Simulation summary

Q: What does GFN1-xTB (tight binding) give for Ti4C3N (space group Pm-3m, cubic) ((001) biaxial strain, ε_∥ = +1.6%, ε_⊥ = 0)?
A: The strain energy E_s is 9.767 meV per atom and the ⟨σ_∥⟩ (tension positive) is 9.011 GPa.

Task: estimate the MACE-MPA-0 (machine-learned potential) result for PdNiSi2 (space group P21/m) (+1% biaxial strain in the (001) plane).
Answer: strain energy E_s 1.745 meV per atom and ⟨σ_∥⟩ (tension positive) 2.048 GPa

Q: What does GFN1-xTB (tight binding) give for In2PAs (space group P-4m2, tetragonal) (ε_biax = -1% in the (001) plane)?
A: The strain energy E_s is 1.070 meV per atom and the ⟨σ_∥⟩ (tension positive) is -0.609 GPa.

Q: What does Stillinger-Weber (force field) give for a 2D sheet of MoSTe (uniaxial ε = -1% along the shortest lattice translation)?
A: The strain energy E_s is 0.776 meV per atom and the 2D uniaxial stress σ (positive in tension) is -0.766 N/m.